DFT results

Calculations on orthorhombic Ga$_2$Pd$_5$Ba (space group Immm) with PET-OMat-S (machine-learned potential) yield a bulk modulus B$_0$ of 88 GPa.
Calculations on tetragonal ordered Pd$_5$Zn$_{0.25}$Cd$_{0.75}$ (space group I4/mmm) with MACE-MPA-0 (machine-learned potential) yield a bulk modulus B$_0$ of 138 GPa.
With DFT-PBEsol, we obtain for tetragonal InSrP (space group P4/nmm) a bulk modulus B$_0$ of 40 GPa.
With PET-OMat-S (machine-learned potential), we obtain for triclinic ordered AgZnAl$_{0.25}$Ga$_{0.75}$Te$_3$ (space group P1) a bulk modulus B$_0$ of 41 GPa.